Calculations on a 6-layer stack of WSe2 in AbA BcB CaC AbA CaC BcB stacking (sites lettered from the bottom, anions in capitals) with rev-vdW-DF2 with spin-orbit coupling (remark: not checked against measurements) yield a proportion of the conduction-band-edge state localised in layer 5 from the bottom of 7 % and a proportion of the conduction-band-edge state localised in layer 6 from the bottom of 3 %.